DFT results

At the GGA-PBEsol level, a neutral Rb-on-K antisite defect in RbKBrI (space group P4/mmm) (32-atom supercell, referenced to the pure elements) shows a formation energy E_f of -0.02 eV.
At the r²SCAN+D3(BJ) level, the point defect Sn(Zr)^{×} in ZrTaSnSe6 (space group P3m1) (supercell size: 36 atoms, reference: pure elements) shows a formation energy E_f of 3.99 eV.